DFT results

amorphous In-Ga-O with In:Ga = 1:2, Ga atom (bonded to 4 O; 3.18 Å from the defect) at interstitial H (charge +1; as a hydroxyl; nearest metals Ga at 2.5 Å, In at 2.9 Å, In at 2.9 Å, Ga at 3.0 Å and Ga at 3.2 Å) by HSE06 on r²SCAN geometries (remark: such values missed their lab check; a learned potential made the glass; the structure isn't a minimum in HSE06; the sign means little, as η is near 1) → quadrupole coupling C_Q of ⁷¹Ga 18.1 MHz
a-Ga2O3, Ga atom (bonded to 6 O; 3.47 Å from the defect) at interstitial H (charge -1; as H on metal; nearest metals Ga at 1.6 Å, Ga at 1.9 Å, Ga at 2.9 Å, Ga at 3.0 Å and Ga at 3.4 Å) by LAK on r²SCAN geometries (remark: such values missed their lab check; a learned potential made the glass; usually not the lowest form at this charge; includes a lasting rearrangement of the glass) → quadrupole coupling C_Q of ⁷¹Ga -18.8 MHz